Simulation summary

Crystal & Symmetry & Theory & Theoretical least direct gap [eV] \\
\hline
RbTlCdSe3 & C2/c & hybrid DFT (HSE06) & 1.60 \\
monoclinic Cu$_6$HfTaTe$_7$I & Cm & hybrid DFT (HSE06) & 2.08 \\